First-principles data

[HSE06] Si dangling bond (backed by three O) with added H near the interface of SiO2 on Si(001) (model 4), d_int = 3.3 Å (in a-SiO2, from interface #1) (remark: one site in one model; its depth differs with its charge; a lower structure may be missing; this method missed its lab check): binding energy (positive if bound) relative to interstitial H 4.5 Å into the amorphous SiO2 (Fermi level at the VBM of Si) = 1.54 eV, binding energy (positive if bound) relative to interstitial H 4.5 Å into the amorphous SiO2 (Fermi level at mid-gap of Si) = 2.67 eV